Simulation summary

r2SCAN+rVV10 predicts that a surface Ni atom (bonded to 4 Si, and to Cl of the adsorbate; 0.2 Å above the adsorbate-free surface's top heavy atom) beside reacted SiHCl3 (split into Cl2HSi (on Ni and Si) and Cl (on Si)) on clean NiSi(010) slab (Miller indices referred to the Pnma cell with b shortest) (coverage 0.89 per nm²) (remark: the thin slab distorts; the surface is metastable, as it has a lower form; other products may be lower) has a shortest Ni–Si bond of 2.22 Å, a maximum Ni–Si bond length of 2.34 Å and a surface–adsorbate Ni–Cl bond length of 2.45 Å.